| Formula | System | Method | Remark | Bader charge of Ag (at the start of migration) [e] | Net spin moment (at the start of migration) [μB] | Distance from Ag to its nearest atom (at the start of migration) [Å] | Strain energy of the glass (at the start of migration) [eV] |
|---|---|---|---|---|---|---|---|
| an extra Ag atom in amorphous GeSe | charge +1, mean over cells | r2SCAN meta-GGA | a learned potential made the glass | 0.33 | 0.0 | 2.58 | 0.26 |